r2SCAN on r2SCAN+rVV10 geometries predicts that an S atom (in C2H5S; bonded to C, and to 3 Y of the surface) of the adsorbed product of the step OH* + EtSH → SEt* + H2O on hydroxylated bixbyite Y2O3(111), with 3.1 bridging OH per nm² (coverage 0.52 per nm²) (remark: the product may have lower forms) has a ground-state partial charge on S from Bader analysis of -0.79 e, a QTAIM charge of S in the presence of the core hole, including the hole's charge of -0.42 e and a Bader electrons gained by the adsorbate upon core-hole creation (overestimates the charge transfer) of 0.23. r2SCAN on r2SCAN+rVV10 geometries gives an S atom (in C4H4S; bonded to C, and to 2 Ru of the surface) of reacted thiophene (rearranged) on Ru(0001) (clean surface) (adsorption density 0.99 nm⁻²) (remark: other products may be lower) a ground-state partial charge on S from Bader analysis of -0.14 e, a QTAIM charge of S in the presence of the core hole, including the hole's charge of -0.23 e and a Bader electrons gained by the adsorbate upon core-hole creation (overestimates the charge transfer) of 0.91. DFT-r2SCAN predicts that S at a vacancy trap on the Si sublattice of nickel monosilicide (NiSi) (space group Pnma, No. 62) (sulfur with 6 Ni and 2 Si in its coordination shell) has a net Bader charge of sulfur of -0.62 e and a V<sub>Bader</sub>(S) of 14.7 Å^3. r2SCAN on r2SCAN+rVV10 geometries gives an S atom (in C6H5S; bonded to C, and to 3 W of the surface) of reacted PhSH (split into C6H5S (on W) and H (on W)) on bare W(110) (coverage 0.88 per nm²) (remark: other products may be lower) a ground-state partial charge on S from Bader analysis of -0.49 e, a QTAIM charge of S in the presence of the core hole, including the hole's charge of -0.44 e and a Bader electrons gained by the adsorbate upon core-hole creation (overestimates the charge transfer) of 0.83. r2SCAN on r2SCAN+rVV10 geometries predicts that an S atom (in ClOS; bonded to O and Cl, and to O of the surface) of reacted SOCl2 (split into ClOS (on Hf and O) and Cl (on Hf)) on hydroxylated monoclinic HfO2(-111), with 2.3 terminal OH and 2.3 bridging OH per nm² (coverage 0.76 per nm²) (remark: other products may be lower) has a ground-state partial charge on S from Bader analysis of 2.25 e. r2SCAN on r2SCAN+rVV10 geometries predicts that an S atom (bonded to 6 F) of gaseous sulfur hexafluoride (SF6) (molecule in vacuo) has a ground-state partial charge on S from Bader analysis of 4.01 e and a QTAIM charge of S in the presence of the core hole, including the hole's charge of 3.10 e. DFT-r2SCAN gives S replacing Ir at the peak of the γ-surface path for a 1/6[11-2] displacement on (111) in iridium (Ir) (space group Fm-3m, No. 225) a Bader charge of S at the site nearest the fault plane of -0.20 e, a nearest-neighbour distance of S at the site closest to the fault plane of 2.278 angstrom, a Q<sub>Bader</sub>(S), far from the fault of -0.19 e, a shortest bond length of S in the bulk-like region away from the fault of 2.336 angstrom and a defect relaxation volume away from the fault, in the bulk-like region of 2.4 Å^3. DFT-r2SCAN gives S in an interstitial position (S<sub>i</sub>) in ruthenium monosilicide (RuSi) (space group Pm-3m, No. 221) (S at its preferred site, with 2 Si and 4 Ru in its coordination shell) a net Bader charge of sulfur of -1.32 e and a V<sub>Bader</sub>(S) of 13.5 Å^3. r2SCAN on r2SCAN+rVV10 geometries gives an S atom (bonded to 4 F, and to 2 Rh of the surface) of intact adsorbed SF4 on Rh(111) (clean surface) (adsorption density 1.01 nm⁻²) a ground-state partial charge on S from Bader analysis of 1.94 e, a QTAIM charge of S in the presence of the core hole, including the hole's charge of 1.34 e and a Bader electrons gained by the adsorbate upon core-hole creation (overestimates the charge transfer) of 1.02. DFT-r2SCAN predicts that a H–P defect pair (H<sub>i</sub>–P<sub>S</sub>) in 2H-molybdenum disulphide (2H polytype, experimental lattice constants, charge state 0) has an avg. Bader charge (5 S sites, 4.9 Å from defect center) of -0.63 e. r2SCAN on r2SCAN+rVV10 geometries gives an S atom (in C2H5S; bonded to C, and to 2 Zr of the surface) of the adsorbed product of the step OH* + EtSH → SEt* + H2O on ZrO<sub>2</sub>(-111) (monoclinic, hydroxylated, bridging OH at 4.5 nm⁻²) (adsorption density 0.75 nm⁻²) (remark: the product may have lower forms) a ground-state partial charge on S from Bader analysis of -0.61 e, a QTAIM charge of S in the presence of the core hole, including the hole's charge of -0.36 e and a Bader electrons gained by the adsorbate upon core-hole creation (overestimates the charge transfer) of 0.34. DFT-r2SCAN gives Ti substituting for W (Ti<sub>W</sub>) in 2H-tungsten disulfide (2H polytype, at the measured lattice, charge -2, atom: S with 1 Ti at 2.40 Å and 2 W at 2.40 Å, 2.4 Å from the defect) a ground-state q<sub>Bader</sub>(S) of -0.78 e and a change in S Bader charge relative to the perfect crystal of -0.10 e. r2SCAN on r2SCAN+rVV10 geometries predicts that an S atom (in C2H5S; bonded to C, and to Si of the surface) of the adsorbed product of the step OH* + EtSH → SEt* + H2O on amorphous SiO<sub>2</sub> surface with OH at an areal density of 4.1 nm⁻² (adsorption density 0.69 nm⁻²) (remark: one small patch, and a learned potential made the glass; the surface is metastable, as it has a lower form; the product may have lower forms) has a ground-state partial charge on S from Bader analysis of -0.77 e, a QTAIM charge of S in the presence of the core hole, including the hole's charge of -0.41 e and a Bader electrons gained by the adsorbate upon core-hole creation (overestimates the charge transfer) of 0.21. DFT-r2SCAN predicts that S on N's site at the inversion domain boundary of the type IDB* on (10-10) in InN (space group P63mc) (charge +1) has a Bader charge of S at the site nearest the fault plane of -1.08 e, a nearest-neighbour distance of S at the site closest to the fault plane of 2.463 angstrom, a Q<sub>Bader</sub>(S), far from the fault of -1.06 e and a shortest bond length of S in the bulk-like region away from the fault of 2.487 angstrom. DFT-r2SCAN gives a S–Li defect pair (S<sub>O</sub>–Li<sub>Zn</sub>) in wurtzite zinc oxide (charge -1, atom: S with 3 Zn at 2.22 to 2.23 Å and 1 Li at 2.27 Å, part of the defect) a ground-state q<sub>Bader</sub>(S) of -1.02 e. r2SCAN (VASP) predicts that S_As at the (111) extrinsic stacking fault in gallium arsenide (GaAs) (space group F-43m, No. 216) (q = +1) has a Bader charge of S at the site nearest the fault plane of -0.9 e, a distance from S on the site closest to the fault plane to its nearest Ga neighbor of 2.488 angstrom, a S off-site displacement (site nearest the fault plane) of 0.00 angstrom, a Q<sub>Bader</sub>(S), far from the fault of -0.9 e, a d<sub>min</sub>(S–Ga) far from the fault of 2.490 angstrom and an off-center displacement of S far from the fault of 0.00 angstrom. r2SCAN on r2SCAN+rVV10 geometries predicts that an S atom (in ClOS; bonded to O and Cl) of reacted SOCl2 (split into ClOS (on Si) and Cl (on Si)) on H–Si(100)(2×1) with one Si–H bond per dimer atom (adsorption density 0.85 nm⁻²) (remark: other products may be lower) has a ground-state partial charge on S from Bader analysis of 0.82 e. r2SCAN on r2SCAN+rVV10 geometries predicts that an S atom (bonded to 2 C, and to Mo of the surface) of intact adsorbed thiophene on bare Mo(110) (coverage 0.89 per nm²) (remark: at best metastable, as a reacted form is lower) has a ground-state partial charge on S from Bader analysis of -0.05 e, a QTAIM charge of S in the presence of the core hole, including the hole's charge of -0.17 e and a Bader electrons gained by the adsorbate upon core-hole creation (overestimates the charge transfer) of 0.84. r2SCAN on r2SCAN+rVV10 geometries predicts that an S atom (bonded to H and C, and to Si of the surface) of intact adsorbed EtSH on bare β-Si3N4(0001) (coverage 0.67 per nm²) (remark: the surface is metastable, as it has a lower form; at best metastable, as a reacted form is lower) has a ground-state partial charge on S from Bader analysis of -0.09 e, a QTAIM charge of S in the presence of the core hole, including the hole's charge of -0.13 e and a Bader electrons gained by the adsorbate upon core-hole creation (overestimates the charge transfer) of 0.29. r2SCAN on r2SCAN+rVV10 geometries predicts that an S atom (in CH3O3S; bonded to 3 O and C) of reacted MeSO3H (split into CH3O3S (on Al) and H (on O)) on amorphous Al<sub>2</sub>O<sub>3</sub> surface with OH at an areal density of 7.2 nm⁻² (adsorption density 0.90 nm⁻²) (remark: one small patch, and a learned potential made the glass; the surface is metastable, as it has a lower form; other products may be lower) has a ground-state partial charge on S from Bader analysis of 3.23 e, a QTAIM charge of S in the presence of the core hole, including the hole's charge of 2.42 e and a Bader electrons gained by the adsorbate upon core-hole creation (overestimates the charge transfer) of 0.10. DFT-r2SCAN predicts that S in an interstitial position (S<sub>i</sub>) in copper dialuminide (CuAl<sub>2</sub>) (space group I4/mcm, No. 140) (lowest-energy site, S coordinated by 4 Al) has a net Bader charge of sulfur of -1.82 e and a V<sub>Bader</sub>(S) of 22.4 Å^3. r2SCAN on r2SCAN+rVV10 geometries gives an S atom (bonded to H and C, and to Co of the surface) of intact adsorbed BuSH on bare CoSi<sub>2</sub>(111) slab whose topmost trilayer is Si–Co–Si (adsorption density 0.91 nm⁻²) a ground-state partial charge on S from Bader analysis of -0.01 e, a QTAIM charge of S in the presence of the core hole, including the hole's charge of -0.15 e and a Bader electrons gained by the adsorbate upon core-hole creation (overestimates the charge transfer) of 0.65. r2SCAN on r2SCAN+rVV10 geometries gives an S atom (bonded to 3 O and C) of gaseous methanesulfonic acid (MeSO3H) (isolated molecule) a ground-state partial charge on S from Bader analysis of 3.16 e and a QTAIM charge of S in the presence of the core hole, including the hole's charge of 2.34 e. r2SCAN on r2SCAN+rVV10 geometries gives an S atom (bonded to 2 Ni and 2 Al of the surface) of reacted SF4 (split into S (on Al and Ni), 2 × F (on Al and Ni) and 2 × F (on Al)) on bare NiAl(110) (coverage 1.08 per nm²) (remark: other products may be lower) a ground-state partial charge on S from Bader analysis of -1.09 e, a QTAIM charge of S in the presence of the core hole, including the hole's charge of -0.79 e and a Bader electrons gained by the adsorbate upon core-hole creation (overestimates the charge transfer) of 0.71. DFT-r2SCAN predicts that S on Te's site at the intrinsic stacking fault on (111) in ZnTe (space group F-43m) (charge 0) has a Bader charge of S at the site nearest the fault plane of -0.96 e, a nearest-neighbour distance of S at the site closest to the fault plane of 2.414 angstrom, a Q<sub>Bader</sub>(S), far from the fault of -0.96 e, a shortest bond length of S in the bulk-like region away from the fault of 2.409 angstrom and a defect relaxation volume away from the fault, in the bulk-like region of -20.4 Å^3. r2SCAN on r2SCAN+rVV10 geometries predicts that an S atom (in C2H5S; bonded to C, and to 2 In of the surface) of reacted EtSH (split into C2H5S (on In) and H (on O)) on clean bixbyite In<sub>2</sub>O<sub>3</sub>(111) surface (adsorption density 0.56 nm⁻²) (remark: other products may be lower) has a ground-state partial charge on S from Bader analysis of -0.56 e, a QTAIM charge of S in the presence of the core hole, including the hole's charge of -0.34 e and a Bader electrons gained by the adsorbate upon core-hole creation (overestimates the charge transfer) of 0.40. r2SCAN (VASP) gives sulfur occupying the carbon site at a fault with the (4,1) stacking sequence on the (0001) plane of silicon carbide (SiC) (space group P6<sub>3</sub>mc, No. 186) (4H polytype, Zhdanov notation read towards the Si face, charge state 0) (remark: the charge may not stay on the guest) a Bader charge of S at the site nearest the fault plane of -1.6 e, a distance from S on the site closest to the fault plane to its nearest Si neighbor of 2.198 angstrom, a S off-site displacement (site nearest the fault plane) of 0.02 angstrom, a Q<sub>Bader</sub>(S), far from the fault of -1.6 e, a d<sub>min</sub>(S–Si) far from the fault of 2.161 angstrom and an off-center displacement of S far from the fault of 0.07 angstrom. r2SCAN (VASP) gives S_Ag at the (111) intrinsic stacking fault in silver (Ag) (space group Fm-3m, No. 225) a Bader charge of S at the site nearest the fault plane of -0.7 e, a distance from S on the site closest to the fault plane to its nearest Ag neighbor of 2.910 angstrom, a S off-site displacement (site nearest the fault plane) of 0.02 angstrom, a Q<sub>Bader</sub>(S), far from the fault of -0.7 e, a d<sub>min</sub>(S–Ag) far from the fault of 2.916 angstrom and an off-center displacement of S far from the fault of 0.00 angstrom. DFT-r2SCAN gives a vacancy–S defect pair (V<sub>O</sub>–S<sub>O</sub>) in monoclinic gallium(III) oxide (charge 0, on the O site with 3 Ga at 1.84 to 1.94 Å, atom: S with 3 Ga at 2.23 to 2.27 Å and 4 O at 2.84 to 2.87 Å, part of the defect) a ground-state q<sub>Bader</sub>(S) of -0.97 e. r2SCAN on r2SCAN+rVV10 geometries predicts that an S atom (in CH3O3S; bonded to 3 O and C) of the adsorbed product of the step OH* + MeSO3H → O3SMe* + H2O on hydroxyl-terminated hexagonal La<sub>2</sub>O<sub>3</sub>(0001) with a surface OH density of 10.0 nm⁻² (adsorption density 0.83 nm⁻²) (remark: one of several forms of this termination; the surface is metastable, as it has a lower form; the product may have lower forms; a little less sure, as it converged slowly) has a QTAIM charge of S in the presence of the core hole, including the hole's charge of 2.40 e and a Bader electrons gained by the adsorbate upon core-hole creation (overestimates the charge transfer) of 0.12.